InZnAu4 in P21/m, No. 11
functional: r2SCAN meta-GGA
formation energy: -0.14 eV/atom

ScNbSnC in P63mc
functional: r2SCAN meta-GGA
formation energy: -0.68 eV/atom

SmB7O16H8 in P-1, No. 2
functional: r²SCAN+rVV10
formation energy: -2.18 eV/atom

Os2K3P3 in P21/m, No. 11
functional: r2SCAN meta-GGA
formation energy: -0.48 eV/atom

YPu3N4 in Cmmm
functional: r2SCAN meta-GGA
formation energy: -1.67 eV/atom

Y2RbCsS4 in P-6m2, No. 187
functional: r²SCAN+rVV10
formation energy: -2.18 eV/atom

TmHIBr in R3m
functional: r²SCAN+rVV10
formation energy: -1.54 eV/atom

Cr12Ga2Mg3Se24 in I-4m2, No. 119
functional: r2SCAN meta-GGA
formation energy: -0.92 eV/atom

HfLi2Cs2Te4 in C222, No. 21
functional: r²SCAN+rVV10
formation energy: -1.22 eV/atom

RhTlBr6 in C2/m, No. 12
functional: r²SCAN+rVV10
formation energy: -0.50 eV/atom

Pd4EuNa in F-43m, No. 216
functional: r2SCAN meta-GGA
formation energy: -0.52 eV/atom

Ni3Ba4C5 in C2/m, No. 12
functional: r2SCAN meta-GGA
formation energy: -0.11 eV/atom

InNi6Ca12 in Im-3, No. 204
functional: r2SCAN meta-GGA
formation energy: -0.09 eV/atom

GaNaTeS in I212121, No. 24
functional: r²SCAN+rVV10
formation energy: -0.89 eV/atom

ZnPtYLa in Amm2, No. 38
functional: r2SCAN meta-GGA
formation energy: -0.79 eV/atom

AgMg3Sc in C2/m, No. 12
functional: r2SCAN meta-GGA
formation energy: -0.04 eV/atom

Pt9Cr2Hf in P4/mmm, No. 123
functional: r2SCAN meta-GGA
formation energy: -0.60 eV/atom

GaFeMnCr in I-4m2, No. 119
functional: r2SCAN meta-GGA
formation energy: -0.05 eV/atom

PuFr3F7 in Cm, No. 8
functional: r2SCAN meta-GGA
formation energy: -3.38 eV/atom

Ga2SrS4 in Fddd, No. 70
functional: r2SCAN meta-GGA
formation energy: -1.38 eV/atom

InPd6Sr2Si in C2/m, No. 12
functional: r2SCAN meta-GGA
formation energy: -0.64 eV/atom

L12 Al3Lu in Pm-3m, No. 221
functional: r2SCAN meta-GGA
formation energy: -0.45 eV/atom

CsTa2P5O18 in P-1, No. 2
functional: r2SCAN meta-GGA
formation energy: -2.58 eV/atom

RbGeCl3 in P21/m, No. 11
functional: r²SCAN+rVV10
formation energy: -1.56 eV/atom